rock-salt lead monotelluride (Fm3̄m) was studied in HSE06 hybrid DFT, where its computed least direct gap equals 1.15 eV and its computed band gap with spin-orbit coupling equals 0.19 eV. When PbTe (Fm-3m) is measured, the smallest direct gap is 0.32 eV (rocksalt, 300 K, direct) and the band gap is 0.32 eV (298 K).
Within HSE06 hybrid DFT, Mg₂SnSiN₄ (I4̄2m) is found to have a computed least direct gap of 3.19 eV.
Within HSE06 hybrid DFT, CeHf₃O₈ (P1) is found to have a computed least direct gap of 3.73 eV and a computed band gap with spin-orbit coupling of 3.54 eV.
Within HSE06 hybrid DFT, germanium ditelluride (I4̄2d) is found to have a computed least direct gap of 1.83 eV.